First-principles data

When substitutional Al on the Hf site next to substitutional Y on the Hf site in monoclinic HfO2 (charge -1, spin 1/2, about C1 symmetry) is calculated with PBEsol on HSE06 geometries (remark: this charge is never the stable one), the N↑ − N↓ summed over all Al atoms is 0.00 electrons, the N↑ − N↓ summed over all Hf atoms is -0.01 electrons, the N↑ − N↓ summed over all O atoms is 1.01 electrons and the N↑ − N↓ summed over all Y atoms is 0.01 electrons.

When a Zn atom (bonded to 4 O; 3.64 Å from the defect) at an O vacancy (charge +2; the missing O was bonded to 1 Ga and 2 Zn; nearest metals Zn at 2.0 Å, Zn at 2.7 Å, Ga at 2.7 Å, Zn at 2.8 Å and Zn at 3.0 Å) in amorphous oxide of Ga and Zn in the atomic ratio 1:5 is calculated with LAK on r²SCAN geometries (remark: such values missed their lab check; a learned potential made the glass; includes a lasting rearrangement of the glass; the sign means little, as η is near 1), the ⁶⁷Zn quadrupole coupling constant (C_Q) is -11.8 MHz.

We ran optB86b-vdW on r²SCAN geometries on Sc diffusing by the vacancy mechanism in hexagonal WC in P-6m2 (on W's site, paired with a vacancy of W, rich limits set by the pure elements or spontaneous vacancies, ignoring other compounds) (remark: the same calculation in r2SCAN missed its lab check; may not be converged with the cell's size; diffusion in real samples may be far faster) and found that its Q with thermal equilibrium vacancies (W-rich limit) is 9.74 eV and its Q with thermal equilibrium vacancies (C-rich limit) is 9.25 eV.

When a Cl atom (bonded to 3 Ti of the surface; one of 2 alike) of reacted HfCl4 (split into Cl2Hf (on Ti) and 2 × Cl (on Ti)) on uncovered (0001) face of titanium (coverage 0.84 per nm²) is calculated with PBEsol ΔSCF on r²SCAN+rVV10 geometries (remark: not checked against measurements; other products may be lower), the Cl 2p3/2 binding energy shift relative to Cl bonded to Hf in gas-phase HfCl4 (work function of the adsorbate-free surface added) is -2.03 eV.